Crystal, Symmetry, Case, Functional, Remark, Result
trigonal GeAs4Te7, "P-3m1, #164", "As-site vacancy (V_As), 2d position, fractional coordinates 1/3, 2/3, 0.16, growth conditions that best promote this defect", r2SCAN+rVV10 with HSE06 band edges, -, formation energy with Fermi level in mid gap -0.54 eV
YB12, Fm-3m, "neutral Y vacancy, Y-rich", r2SCAN, -, formation energy 6.2 eV
hexagonal MoN, "P63/mmc, #194", dilute Ti substitutional on Mo (Ti_Mo), r2SCAN, with a chemical potential of 0.0 eV for the replaced atom, heat of solution from its element -3.45 eV
rhombohedral In3VO6, "R-3, #148", "(14-50) face, top layer O (out of InO2), then O, InO (out of InO2) and In2O3", r2SCAN, -, work function 4.6 eV
GaAs, -, In–B defect pair (In_Ga–B_Ga), r2SCAN, -, binding energy (positive if they attract) (B_Ga(0) + In_Ga(0) → B_Ga–In_Ga(0)) 0.05 eV
rhombohedral YNi12B6, "R-3m, #166", dilute Al solute, r2SCAN, it replaces Ni; with a chemical potential of -0.29 eV for the replaced atom, heat of solution from its element -0.66 eV
cubic Ba2CoWO6, "Fm-3m, #225", "(1 0 0) face, top layer O, then 2 Ba, from the bulk band edges", r2SCAN+U, -, ionization energy 3.6 eV
monoclinic Sc5SbTe5, "C2/m, #12", -, r2SCAN+rVV10, -, formation energy -1.4 eV/atom
triclinic ordered Sb2Se2.25S0.75, "P-1, #2", "(0 1 -1) face, top layer 2 Se, then 2 Se, from the bulk band edges", r2SCAN+rVV10, -, ionization energy 5.8 eV
Chevrel-phase SrMo6S8, -, dilute Sn solute, r2SCAN, it replaces Sr, heat of solution at saturation 0.46 eV; change of volume -3.7 Å³ per solute atom
orthorhombic AlIrO4, "Cmmm, #65", "(1 1 0) face, top layer a half layer of Al, then O", r2SCAN, -, moment within spheres of topmost atoms (Ir) 0.68 μB
lacunar spinel GaV4Se8, "F-43m, #216", -, r2SCAN, -, nearest neighbours (Ga–Se) 2.41 Å; nearest neighbours (V–Se) 2.43 Å
SrC2-II, C2/c, "(11-1) surface, ending in Sr over C", r2SCAN, -, outer atoms move out from slab middle (Sr) -0.23 Å
monoclinic Ba2CaSnS4, "P2/m, #10", "(1 1 1) face, top layer Ba2CaSnS4, then Ba2CaSnS4, from the bulk band edges", HSE06, -, electron affinity 1.8 eV
monoclinic K2CoCl4, "P21/c, #14", "(0 1 0) face, top layer Cl, then KCl, from the bulk band edges", r2SCAN+U+rVV10, -, ionization energy 7.1 eV
triclinic Ca2ZrTiSi2O10, "P-1, #2", "N substitutional on O (N_O), Wyck. 2i, x/a = 0.39, y/b = 0.24, z/c = 0.57", r2SCAN with HSE06 band edges, -, zero phonon line (electron capture at charge 0) 2.96 eV; relaxation energy (electron capture at charge 0) 1.55 eV; mean phonon energy (electron capture at charge 0) 64 meV; lower bound on the Huang Rhys factor (electron capture at charge 0) 24.4; classical barrier to nonradiative capture (electron capture at charge 0) 0.32 eV; emission peak if radiative (electron capture at charge 0) 1.41 eV
monoclinic Ir3Si5, "P21/c, #14", "B substitutional on Si (B_Si), 4e site, x = 0.26, y = 0.51, z = 0.71, in the growth limit that most favours the defect", r2SCAN with HSE06 band edges, -, formation energy with Fermi level in mid gap 0.78 eV
GaAl3N4, P-43m, "Ga on Al's site, in the growth that favours it most", r2SCAN with HSE06 band edges, -, formation energy with Fermi level in mid gap 0.05 eV
rhombohedral BaNi2(AsO4)2, "R-3, #148", "(0001) face, top layer a half layer of Ba, then O, from the bulk band edges", HSE06, -, ionization energy 5.9 eV
tetragonal BaS3, "P-421m, #113", "Br substitutional on S (Br_S), crystallographic site 4e, x/a = 0.18, y/b = 0.68, z/c = 0.48", r2SCAN+rVV10 with HSE06 band edges, -, zero phonon line (electron capture at charge 0) 1.18 eV; relaxation energy (electron capture at charge 0) 0.49 eV; mean phonon energy (electron capture at charge 0) 29 meV; lower bound on the Huang Rhys factor (electron capture at charge 0) 17.1; classical barrier to nonradiative capture (electron capture at charge 0) 0.25 eV; emission peak if radiative (electron capture at charge 0) 0.69 eV
orthorhombic Mg2PN3, "Cmc21, #36", -, r2SCAN, -, formation energy -1.1 eV/atom
rhombohedral Ba2CaSi2O6, "R-3m, #166", "(01-15) face, top layer BaO, then SiO2", r2SCAN, -, tensile surface stress averaged over directions 2.5 N/m
monoclinic Ga2O3, -, Si–N defect pair (Si_Ga–N_O), HSE06, N_O–Si_Ga(+5) is lower with its parts further apart; N_O–Si_Ga(+5) has rearranged away from the named sites; the host may rearrange around N_O–Si_Ga(+5); N_O–Si_Ga(+5) may not be converged, net spin moment (charge +5) 1 μB
monoclinic NaCuF3, "P21/c, #14", "(1 1 1) face, top layer 2 F, then F, from the bulk band edges", HSE06, -, ionization energy 8.1 eV
monoclinic Cu2TiTe3, "C2/m, #12", "H at an interstitial site (H_i), optimal growth conditions for forming the defect", r2SCAN with HSE06 band edges, -, formation energy with Fermi level at valence band top (charge +1) 1.58 eV; formation energy with Fermi level at valence band top (charge -1) 1.83 eV
cubic ordered ZnSe0.875S0.125, "F-43m, #216", "Al substitutional on Zn (Al_Zn), 16e site, x = 0.13, y = 0.13, z = 0.13, in the growth limit that most favours the defect", r2SCAN with HSE06 band edges, -, formation energy with Fermi level at valence band top (charge +1) -1.38 eV; formation energy with Fermi level at valence band top (charge 0) 1.07 eV
monoclinic InGaZnO4, "P2/m, #10", "vacancy–N defect pair (V_Ga–N_O), ordered arrangement of the alloy atoms", PBE0, the host may rearrange around N_O–v_Ga(0), transition level above valence band (0/-3) 3.22 eV
tetragonal Sc5IrIn4, "P4/mmm, #123", "(0 0 1) face, top layer In, then Sc, In, Sc, In and Sc", r2SCAN, -, work function 4.0 eV
La2Au3Ga4Al, P-4m2, "(001) surface, ending in Au over 2 Ga and, on the other side, ending in La over Ga", r2SCAN, -, mean surface energy 1.37 J/m²; mean tensile surface stress averaged over directions 0.7 N/m
TlCrO3, Pnma, "(010) surface, ending in O over Cr, from the bulk band edges", r2SCAN+U, -, ionization energy 5.8 eV
hexagonal WC, P-6m2, "C and W on each other's sites, charge: 0", r2SCAN, -, energy to exchange two nearby atoms 17.19 eV
CaTa4O11, P6322, "neutral Ta vacancy, site 6g at 0.64 0 0, Ta-rich", r2SCAN, -, formation energy 15.4 eV